Computed values

formula, symmetry, theory, result
La4Ag3Au, Pmm2, r²SCAN, N(EF) with SOC 0.70 per eV per atom
Sr₂SiSe₂S₂, #11, r2SCAN+rVV10, mean atoms-in-molecules (AIM) basin volume for Sr 19.5 Å^3; mean atoms-in-molecules (AIM) basin volume for Si 6.5 Å^3; mean atoms-in-molecules (AIM) basin volume for Se 33.8 Å^3; mean atoms-in-molecules (AIM) basin volume for S 34.5 Å^3
C₃H₁₉NNa₂O₁₂P₂, #2, r2SCAN+rVV10, rate of change of the band gap with pressure 137 meV/GPa; calculated band gap volume deformation potential -4.97 eV; calculated hydrostatic deformation potential of the lowest direct gap (dE/d ln V) -5.05 eV; modulus of hydrostatic compression 36.3 GPa
barium platinum indium silicide (Ba₂Pt₆InSi), #12, r²SCAN, magnitude of CQ(In) 418 MHz; highest ν_NQR(In) 69.1 MHz; Vzz(Si) -3.75 ×10²¹ V/m²; ηQ(Si) 0.56
copper indium sulfide (Cu₅In₂S₇), #5, r²SCAN, "sulfur 3p band centre (filled states only, Fermi level at zero) -3.58 eV"
thallium rhodium tungsten oxide (Tl₂RhW₃O₁₂), #12, HSE06, calculated bandgap energy 1.2 eV
Ho2BiO2, I4/mmm, r²SCAN, Ho 5d partial density of states at the Fermi level per eV per Ho atom 0.051; Bi 6s partial density of states at the Fermi level per eV per Bi atom 0.015; Bi 6p partial density of states at the Fermi level per eV per Bi atom 0.40; O 2p partial density of states at the Fermi level per eV per O atom 0.010
HfZr₂Ni₂Pd₂As₄, #6, r²SCAN, volume 17 Å3/atom